Calculated properties

According to r2SCAN, Ta2Co3Zn2 (space group R-3m) has an intraband plasma frequency of 2.65 eV, a √⟨v_F²⟩ of 3.32 ×10⁵ m/s, an electrical resistivity times electron MFP of 24.0 ×10⁻¹⁶ Ω m², an ωp,min of 2.31 eV, a maximum plasma frequency of 2.81 eV and an electrical resistivity times electron mean free path (ρ·λ) for transport along the best axis of 21.0 ×10⁻¹⁶ Ω m².

At the r2SCAN level, Sc2Hf3Co2 (space group C2/m) shows an intraband plasma frequency of 1.62 eV, a √⟨v_F²⟩ of 1.76 ×10⁵ m/s, an electrical resistivity times electron MFP of 36.6 ×10⁻¹⁶ Ω m², an ωp,min of 0.96 eV, a maximum plasma frequency of 2.30 eV and an electrical resistivity times electron mean free path (ρ·λ) for transport along the best axis of 19.9 ×10⁻¹⁶ Ω m².

At the r2SCAN level, Tm6Cu16Al7 (space group #225) shows an intraband plasma frequency of 2.38 eV, a √⟨v_F²⟩ of 2.83 ×10⁵ m/s and an electrical resistivity times electron MFP of 27.3 ×10⁻¹⁶ Ω m².

According to r2SCAN, SrPdRuO6 (space group #149) has an intraband plasma frequency of 0.79 eV, a √⟨v_F²⟩ of 1.04 ×10⁵ m/s, an electrical resistivity times electron MFP of 87.5 ×10⁻¹⁶ Ω m², an ωp,min of 0.56 eV, a maximum plasma frequency of 0.88 eV and an electrical resistivity times electron mean free path (ρ·λ) for transport along the best axis of 71.8 ×10⁻¹⁶ Ω m².

At the r2SCAN level, Cu4In3Sn (space group #25) shows an intraband plasma frequency of 7.79 eV, a √⟨v_F²⟩ of 11.7 ×10⁵ m/s, an electrical resistivity times electron MFP of 9.72 ×10⁻¹⁶ Ω m², an ωp,min of 6.82 eV, a maximum plasma frequency of 8.45 eV and an electrical resistivity times electron mean free path (ρ·λ) for transport along the best axis of 8.41 ×10⁻¹⁶ Ω m².

According to r2SCAN, CaLa2GeN (space group P4/mmm) has an intraband plasma frequency of 3.35 eV, a √⟨v_F²⟩ of 4.89 ×10⁵ m/s, an electrical resistivity times electron MFP of 22.0 ×10⁻¹⁶ Ω m², an ωp,min of 3.18 eV, a maximum plasma frequency of 3.43 eV and an electrical resistivity times electron mean free path (ρ·λ) for transport along the best axis of 20.8 ×10⁻¹⁶ Ω m².

At the r2SCAN level, Ca6Pd5Au (space group Immm) shows an intraband plasma frequency of 4.37 eV, a √⟨v_F²⟩ of 7.69 ×10⁵ m/s, an electrical resistivity times electron MFP of 21.5 ×10⁻¹⁶ Ω m², an ωp,min of 4.33 eV, a maximum plasma frequency of 4.41 eV and an electrical resistivity times electron mean free path (ρ·λ) for transport along the best axis of 20.6 ×10⁻¹⁶ Ω m².

According to r2SCAN, CoRhIr6 (space group P4/mmm) has an intraband plasma frequency of 5.48 eV, a √⟨v_F²⟩ of 4.48 ×10⁵ m/s, an electrical resistivity times electron MFP of 8.36 ×10⁻¹⁶ Ω m², an ωp,min of 5.32 eV, a maximum plasma frequency of 5.55 eV and an electrical resistivity times electron mean free path (ρ·λ) for transport along the best axis of 8.15 ×10⁻¹⁶ Ω m².

At the r2SCAN level, Pt5Ag4 (space group #139) shows an intraband plasma frequency of 4.98 eV, a √⟨v_F²⟩ of 6.00 ×10⁵ m/s, an electrical resistivity times electron MFP of 12.5 ×10⁻¹⁶ Ω m², an ωp,min of 4.65 eV, a maximum plasma frequency of 5.59 eV and an electrical resistivity times electron mean free path (ρ·λ) for transport along the best axis of 10.6 ×10⁻¹⁶ Ω m².

At the r2SCAN level, Ti6NiGa2 (space group P-62m) shows an intraband plasma frequency of 1.47 eV, a √⟨v_F²⟩ of 1.62 ×10⁵ m/s, an electrical resistivity times electron MFP of 39.6 ×10⁻¹⁶ Ω m², an ωp,min of 1.27 eV, a maximum plasma frequency of 1.81 eV and an electrical resistivity times electron mean free path (ρ·λ) for transport along the best axis of 30.3 ×10⁻¹⁶ Ω m².

At the r2SCAN level, LaRh3Si2 (space group #74) shows an intraband plasma frequency of 2.64 eV, a √⟨v_F²⟩ of 5.42 ×10⁵ m/s, an electrical resistivity times electron MFP of 39.9 ×10⁻¹⁶ Ω m², an ωp,min of 2.03 eV, a maximum plasma frequency of 3.34 eV and an electrical resistivity times electron mean free path (ρ·λ) for transport along the best axis of 27.7 ×10⁻¹⁶ Ω m².

According to r2SCAN, Y3In (space group #71) has an intraband plasma frequency of 3.13 eV, a √⟨v_F²⟩ of 3.60 ×10⁵ m/s, an electrical resistivity times electron MFP of 19.2 ×10⁻¹⁶ Ω m², an ωp,min of 2.95 eV, a maximum plasma frequency of 3.47 eV and an electrical resistivity times electron mean free path (ρ·λ) for transport along the best axis of 16.9 ×10⁻¹⁶ Ω m².

At the r2SCAN level, Ca2AuGa12 (space group #123) shows an intraband plasma frequency of 4.75 eV, a √⟨v_F²⟩ of 10.2 ×10⁵ m/s, an electrical resistivity times electron MFP of 23.8 ×10⁻¹⁶ Ω m², an ωp,min of 1.89 eV, a maximum plasma frequency of 5.66 eV and an electrical resistivity times electron mean free path (ρ·λ) for transport along the best axis of 17.1 ×10⁻¹⁶ Ω m².

At the r2SCAN level, ThRhSiH (space group #129) shows an intraband plasma frequency of 3.18 eV, a √⟨v_F²⟩ of 3.97 ×10⁵ m/s, an electrical resistivity times electron MFP of 21.6 ×10⁻¹⁶ Ω m², an ωp,min of 3.05 eV, a maximum plasma frequency of 3.24 eV and an electrical resistivity times electron mean free path (ρ·λ) for transport along the best axis of 19.5 ×10⁻¹⁶ Ω m².

According to r2SCAN, Nb2Co3Ir (space group P63/mmc) has an intraband plasma frequency of 2.11 eV, a √⟨v_F²⟩ of 1.39 ×10⁵ m/s, an electrical resistivity times electron MFP of 17.0 ×10⁻¹⁶ Ω m², an ωp,min of 1.99 eV, a maximum plasma frequency of 2.35 eV and an electrical resistivity times electron mean free path (ρ·λ) for transport along the best axis of 14.0 ×10⁻¹⁶ Ω m².

At the r2SCAN level, Ta5AuS (space group F-43m) shows an intraband plasma frequency of 1.78 eV, a √⟨v_F²⟩ of 2.08 ×10⁵ m/s and an electrical resistivity times electron MFP of 34.9 ×10⁻¹⁶ Ω m².